First-principles data

| crystal | case | functional | remark | result |
|---|---|---|---|---|
| polar o-ZrO2 with 6.25% of the cations replaced by Sc and 1.56% of the O sites left vacant as compensation | in-plane lattice fixed to the polar phase's (001) plane at -2% biaxial strain, most stable orientation of this phase, one Zr30Sc2O63 special quasirandom structure | HSE06 on r²SCAN+rVV10 geometries | not checked against measurements | theoretical VBM–CBM gap (counting any defect levels) 4.95 eV |
| zincblende Al0.83Sc0.17N with 12.5% Gd cation substitution | no applied stress, one SQS realization with cell contents Al34Sc8Gd6N48 | HSE06 on r²SCAN+rVV10 geometries | this method missed its lab check; 4f levels left out | theoretical VBM–CBM gap (counting any defect levels) 3.89 eV |
| polar o-Hf0.5Zr0.5O2 with 6.25% of the cations replaced by Gd and 1.56% of the O sites left vacant as compensation | in-plane lattice fixed to the polar phase's (001) plane at -3% biaxial strain, most stable orientation of this phase, one Hf15Zr15Gd2O63 special quasirandom structure | HSE06 on r²SCAN+rVV10 geometries | not checked against measurements; 4f levels left out | theoretical VBM–CBM gap (counting any defect levels) 4.95 eV |
| Ca-doped monoclinic HfO2 (P21/c) with Ca on 6.25% of cation sites and charge-compensating vacancies on 3.12% of O sites | no applied stress, one SQS realization with cell contents Hf30Ca2O62 | HSE06 | not checked against measurements | theoretical VBM–CBM gap (counting any defect levels) 5.18 eV |
| wurtzite Al0.75Sc0.25N with La on 2.08% of the cation sites | stress-free, one quasi-random Al35Sc12LaN48 cell | PBEsol | the same calculation in HSE06 missed its lab check | theoretical VBM–CBM gap (counting any defect levels) 3.18 eV |
| polar o-ZrO2 with 6.25% of the cations replaced by Gd and 1.56% of the O sites left vacant as compensation | (111) thin film, in-plane biaxial strain -2%, one Zr30Gd2O63 quasirandom supercell, homogeneous ferroelectric switching along the polar/spacer layer-exchange path | HSE06 on r²SCAN+rVV10 geometries | the polar phase is strongly distorted; 4f levels left out | theoretical VBM–CBM gap (at the transition state) 5.46 eV |
| Pca2₁ Hf0.5Zr0.5O2 with 6.25% Si on the cation sites | zero external stress, one special quasi-random Hf15Zr15Si2O64 cell, domain-wall-free switching with interchange of the spacer and polar layers | HSE06 on r²SCAN+rVV10 geometries | another path to the same state is lower | theoretical VBM–CBM gap (at the transition state) 6.04 eV |
| Pca2₁ ZrO2 with 3.12% Ti on the cation sites | zero stress, single Zr31TiO64 SQS, homogeneous polarization switching via Pbcm, O ions crossing the cation planes | HSE06 on r²SCAN+rVV10 geometries | - | theoretical VBM–CBM gap (at the transition state) 4.82 eV |
| polar orthorhombic (Pca21) ZrO2 with uncompensated vacancies on 1.56% of the O sites | stress-free, Zr32O63 cell, lowest unconstrained path found for polarization reversal in 32 formula units | HSE06 on r²SCAN+rVV10 geometries | - | theoretical VBM–CBM gap (at the transition state) 2.25 eV |
| (10-10) 180° domain wall in wurtzite AlP | IDB* zigzag inversion domain boundary, -3% biaxial strain perpendicular to the c axis | r²SCAN+rVV10 | not checked against measurements; small changes of the gap are unreliable | theoretical VBM–CBM gap (of a single domain, on the supercell's k-mesh) 2.16 eV; theoretical VBM–CBM gap (with the walls, on the supercell's k-mesh) 2.17 eV; ΔE_VBM relative to a single domain -0.02 eV; CBM relative to the single-domain CBM -0.01 eV |
| La-substituted Pbca HfO2 (antipolar orthorhombic), La/(all cations) = 18.8%, compensating O vacancy site fraction = 4.69% | no applied stress, one SQS realization with cell contents Hf26La6O61 | PBEsol | not checked against measurements; the antipolar phase is strongly distorted | theoretical VBM–CBM gap (counting any defect levels) 3.55 eV |
| polar orthorhombic (Pca21) HfO2 with Ce on 12.5% of the cation sites, with the dopants filling adjacent cation planes in turn, normal to the polar phase's c axis | stress-free, Hf28Ce4O64 cell | HSE06 on r²SCAN+rVV10 geometries | not checked against measurements | theoretical VBM–CBM gap (counting any defect levels) 3.88 eV |
| (31-40) 180° domain wall in wurtzite AlN | IDB* with kinks 3.5 u.c. apart, migration step = shift of the existing kinks, -4% biaxial strain ⊥ c | r²SCAN+rVV10 | not checked against measurements; small changes of the gap are unreliable | theoretical VBM–CBM gap (of a single domain, on the supercell's k-mesh) 5.34 eV; theoretical VBM–CBM gap (with the walls, on the supercell's k-mesh) 5.37 eV; ΔE_VBM relative to a single domain -0.05 eV; CBM relative to the single-domain CBM -0.02 eV |
| polar orthorhombic (Pca21) HfO2 with Y on 12.5% of the cation sites, Ge on 6.25% of the cation sites and compensating vacancies on 3.12% of the O sites | stress-free, one quasi-random Hf26Y4Ge2O62 cell | LDA | not checked against measurements | theoretical VBM–CBM gap (counting any defect levels) 3.69 eV |
| zinc blende Al0.75Sc0.25N with B on 12.5% of the cation sites | stress-free, one quasi-random Al30Sc12B6N48 cell | r2SCAN | the same calculation in HSE06 missed its lab check | theoretical VBM–CBM gap (counting any defect levels) 2.47 eV |
| NaCl-type AlN with 25% Zn and 25% Si substitution on the cation sublattice | no applied stress, one SQS realization with cell contents Al24Zn12Si12N48 | HSE06 on r²SCAN+rVV10 geometries | this method missed its lab check | theoretical VBM–CBM gap (counting any defect levels) 3.85 eV |